DFT results

1. amorphous indium gallium zinc oxide with an atomic ratio of In:Ga:Zn = 1:1:4, Zn atom (bonded to 4 O; 2.65 Å from the defect) at interstitial H (charge +1; as a hydroxyl; nearest metals In at 2.5 Å, Zn at 2.5 Å, Zn at 2.5 Å, Zn at 2.7 Å and In at 2.8 Å): HSE06 on r2SCAN geometries (remark: such values missed their lab check; a learned potential made the glass; includes a lasting rearrangement of the glass) ⁶⁷Zn quadrupole coupling constant (C_Q) 22.5 MHz
2. amorphous indium zinc oxide with an atomic In:Zn ratio of 1:5, Zn atom (bonded to 5 O at 2.06 to 2.09 Å), pristine structure from quench run 1: LAK on r2SCAN geometries (remark: such values missed their lab check; a learned potential made the glass) ⁶⁷Zn quadrupole coupling constant (C_Q) 15.0 MHz
3. amorphous gallium zinc oxide with an atomic Ga:Zn ratio of 1:2, Zn atom (bonded to 4 O at 1.92 to 2.10 Å), pristine structure from quench run 2: HSE06 on r2SCAN geometries (remark: such values missed their lab check; a learned potential made the glass) ⁶⁷Zn quadrupole coupling constant (C_Q) 18.0 MHz
4. low-density a-InGaZnO4 (ρ = 5.53 g/cm³), Zn atom (bonded to 5 O; to 4 O without the defect; 3.99 Å from the defect) at an O vacancy (charge 0; the missing O was bonded to 3 In and 1 Ga; nearest metals In at 2.2 Å, Ga at 2.2 Å, In at 2.4 Å, In at 2.8 Å and In at 3.0 Å): HSE06 on r2SCAN geometries (remark: such values missed their lab check; a learned potential made the glass) ⁶⁷Zn quadrupole coupling constant (C_Q) 20.8 MHz
5. amorphous indium zinc oxide with an atomic In:Zn ratio of 1:3, Zn atom (bonded to 5 O; 3.27 Å from the defect) at an O vacancy holding two H (charge 0; as two H on metals; the missing O was bonded to 1 In and 3 Zn; nearest metals Zn at 1.9 Å, Zn at 2.1 Å, Zn at 2.2 Å, In at 2.3 Å and Zn at 3.0 Å): LAK on r2SCAN geometries (remark: such values missed their lab check; a learned potential made the glass) ⁶⁷Zn quadrupole coupling constant (C_Q) 21.7 MHz
6. amorphous In-Ga-Zn oxide (In:Ga:Zn = 1:3:6), Zn atom (bonded to 3 O and 1 H; to 4 O without the defect; 1.69 Å from the defect) at interstitial H (charge -1; as H on metal; nearest metals Zn at 1.6 Å, Zn at 1.7 Å, Ga at 2.3 Å, Zn at 2.9 Å and Zn at 3.0 Å): HSE06 on r2SCAN geometries (remark: such values missed their lab check; a learned potential made the glass; usually not the lowest form at this charge; the sign means little, as η is near 1) ⁶⁷Zn quadrupole coupling constant (C_Q) -18.8 MHz
7. amorphous indium zinc oxide with an atomic In:Zn ratio of 1:2, Zn atom (bonded to 4 O; 3.86 Å from the defect) at an O vacancy (charge 0; the missing O was bonded to 2 In and 2 Zn; nearest metals In at 2.0 Å, Zn at 2.0 Å, Zn at 2.1 Å, In at 2.4 Å and Zn at 3.4 Å): HSE06 on r2SCAN geometries (remark: such values missed their lab check; a learned potential made the glass; it may ionize in a larger cell) ⁶⁷Zn quadrupole coupling constant (C_Q) -17.2 MHz
8. amorphous indium gallium zinc oxide with an atomic ratio of In:Ga:Zn = 1:1:2, Zn atom (bonded to 4 O; 3.79 Å from the defect) at interstitial H (charge -1; as a hydroxyl; nearest metals Zn at 2.5 Å, Zn at 2.6 Å, Ga at 2.9 Å, In at 3.4 Å and Ga at 3.5 Å): DFT (r2SCAN) (remark: such values missed their lab check; a learned potential made the glass; metals trap two of the electrons, and in HSE06 such forms are almost never as stable as charge +1) ⁶⁷Zn quadrupole coupling constant (C_Q) -23.7 MHz, EFG asymmetry parameter η 0.14